Compound & Symmetry & Theory & E_above_hull [meV per atom] & Crystal binding energy relative to isolated atoms [eV atom⁻¹] & Mass density [g/cm³] & Heat of formation with spin-orbit effects included [eV atom⁻¹] \\
\hline
Hf$_2$ON$_2$ & C2/c & DFT-r2SCAN & 76 & 7.42 & 10.64 & -2.391 \\